[DD-PBE0 on HSE06 geometries] beta-carborundum, complex of a B atom occupying a C lattice site and H in an interstitial position, 3C polytype, charge +1, spin 1/2, about C2v symmetry, nucleus: Si with 3 C at 1.87 to 1.88 Å and 1 B at 2.01 Å, 2.01 Å from the atom with the most spin, mean of 2 alike (remark: probably depends on the cell's size; the isotropic part lacks core polarization): ²⁹Si a_iso = 6.83 MHz, ²⁹Si anisotropic hyperfine parameter b (with A∥ = a + 2b) = -9.84 MHz